Calculated properties

formula  space group  theory  remark  ω_max(Γ) [cm-1]
GaBP2  P-4m2  GGA-PBEsol  without LO-TO splitting  675
PdGa  No. 198  PET-OMAD-S (machine-learned potential)  without LO-TO splitting  229